Computed values

We ran r2SCAN on an O atom (bonded to 3 Ga at 1.86 to 2.09 Å) in amorphous Ga2O3 (defect-free, quenched sample 3) (remark: such values missed their lab check; a learned potential made the glass) and found that its quadrupole coupling C_Q of ¹⁷O is 6.32 MHz and its field-gradient asymmetry η is 0.34. We ran r2SCAN+rVV10 on the reaction Cl(surface) + HF(g) → F(surface) + HCl(g) on Si(100)-(2×1), with one Cl on each dimer atom, after replacing 1.7 Cl per nm² by F (1.18 nm² cell) (remark: this method missed its lab check on metals) and found that its mean reaction energy (from zero up to this coverage) is -0.18 eV and its mean reaction energy (from 0.8 per nm² up to this coverage) is -0.18 eV. We ran B2GP-PLYP-D3(BJ)//ωB97X-D3(BJ) on the gas-phase dissociative ionization e⁻ + SiMeF2 → SiMeF + F⁺ + 2 e⁻ (remark: not checked against measurements) and found that its thermochemical threshold energy at 0 K is 22.59 eV. When an O atom (neighbours Ga at 1.88 Å (which has 4 O), Zn at 1.94 Å (4 O), In at 2.09 Å (4 O), Zn at 2.44 Å (5 O); 3.27 Å from the defect) at interstitial H (charge -1; as H on metal; nearest metals In at 1.8 Å, In at 2.0 Å, Ga at 2.7 Å, Zn at 2.7 Å and Zn at 3.0 Å) in InGaZnO₄ in the amorphous state is calculated with HSE06 ΔSCF on r2SCAN geometries (remark: not checked against measurements; a learned potential made the glass; usually not the lowest form at this charge; includes a lasting rearrangement of the glass; without the cell's charged background, about 0.2 eV higher per unit of positive charge), the core-level O 1s binding-energy shift (relative to its element's mean in the defect-free film) is 0.21 eV.